Crystal & Symmetry & Case & Functional & Remark & Result \\
\hline
sapphire (alumina) & - & complex of a Zr dopant on an Al site and a Ca dopant on an Al site (ZrAl–CaAl), charge +2, spin 1, about C1 symmetry, nucleus: Al with 6 O at 1.80 to 2.19 Å, 2.19 Å from the atom with the most spin & DFT-HSE06 & - & quadrupole coupling eQVzz/h of ²⁷Al -6.51 MHz; field-gradient asymmetry η 0.84; net spin on the atom (in its Voronoi cell) -0.006 electrons; net s spin on the atom (in its PAW sphere) -0.003 electrons; net p spin on the atom (in its PAW sphere) -0.004 electrons; net d spin on the atom (in its PAW sphere) -0.001 electrons \\
(OH + H)/Ge(100)-(2×1) (one pair per dimer, all OH on one side of the row) & - & N atom (in C6H18N3Sn; bonded to 2 C and Sn; one of 3 alike) of the adsorbed product of the step O-H* + Sn(NMe2)4 → O-Sn(NMe2)3* + HNMe2, coverage = 0.78/nm2 & r2SCAN+rVV10 & the product may have lower forms & bond length N-C 1.45 Å; bond length N-Sn 2.00 Å; height above the adsorbate-free surface's top heavy atom 2.4 Å \\
amorphous SiO2 with 4.1 OH per nm² & - & etch step (*O)3SiF + CF2(g) → (*O)2SiF-CF2-*O (CF2 inserting into the Si-O back bond), at a site with one Si that starts bonded to F at 1.58, O at 1.60, O at 1.61 and O at 1.63 Å, whose 1.60 Å bond breaks, 1.45 nm² cell & rev-vdW-DF2//r2SCAN+rVV10 & not checked against measurements; one patch of a glass that a learned potential made; one site of one small amorphous model; the reference surface relaxed to a lower form; the surface is metastable, as it has a lower form & adsorption energy before reaction (negative if bound) -0.14 eV; reaction energy (from the separated reactants to the product) -0.46 eV; reaction energy (from the separated reactants to the product, at the best site found) -1.54 eV \\
wurtzite GaN & P63mc & Ca on Ga's site next to P on N's site, charge +1 & DFT-r2SCAN & - & Bader charge of Ga (one atom 3.5 Å from the defect's centre) 1.61 e; Bader charge of N (mean over 2 atoms 3.6 Å from the defect's centre) -1.60 e; Bader charge of N (one atom 3.8 Å from the defect's centre) -1.60 e; Bader charge of Ga (mean over 2 atoms 4.1 Å from the defect's centre) 1.62 e; Bader charge of Ga (one atom 5.3 Å from the defect's centre) 1.53 e; Bader charge of N (one atom 5.6 Å from the defect's centre) -1.60 e \\
titanium diboride (TiB₂) & #191 & vacancy-assisted In migration, substituting for Ti, as a complex with a vacant Ti site & PBEsol on r2SCAN geometries & the same calculation in r2SCAN missed its lab check; may not be converged with the cell's size & activation energy of diffusion at a fixed vacancy concentration 5.56 eV \\
gallium zinc oxide (amorphous, 5 Ga per 1 Zn) & - & O atom (bonded to 3 Ga and 1 Zn; to 2 Ga and 1 Zn without the defect; 3.51 Å from the defect) at interstitial H (charge -1; as a hydroxyl; nearest metals Ga at 2.4 Å, Ga at 2.5 Å, Ga at 2.9 Å, Ga at 3.0 Å and Ga at 3.2 Å) & DFT-r2SCAN & not checked against measurements; a learned potential made the glass; metals trap two of the electrons; includes a lasting rearrangement of the glass; without the cell's charged background, about 0.2 eV higher per unit of positive charge; with the core hole its sign may differ & initial-state O 1s binding-energy shift (relative to its element's mean in the defect-free film) -0.17 eV; initial-state O 1s binding-energy shift (relative to the same atom without the defect) 0.29 eV \\
additional C atom in a-Ta₅₀C₂₅N₂₅ & - & one cell, lowest-energy site, Ta neighbor distances 2.21, 2.22, 2.30, 2.30, 2.31, 2.35 Å & DFT-r2SCAN & a learned potential made the glass & Bader charge of C -1.82 e; rough partial volume of C 0.3 Å³; largest displacement of a host atom (one of C) 0.37 Å \\
rhodium (Rh) & #225 & decohesion at a (111) layer of selenium atoms substituting for rhodium, Se areal density 4.0 nm⁻², i.e. 1 per 4 in-plane primitive cells, uncharged cell, interlayer spacing 2.19 Å at the cut & DFT-r2SCAN & r2SCAN probably overstates the clean faces' magnetism & largest atomic magnetic moment (at a rigid opening of 2.2 Å) 0.44 μB; largest atomic magnetic moment (rigidly separated, far apart) 0.46 μB \\